DFT results

crystal; space group; case; method; E_surf [J/m^2]
(100)-oriented SnCdPbTe3 surface; Imm2; film thickness 4.4 Å; PET-OMat-S (machine-learned potential); 0.13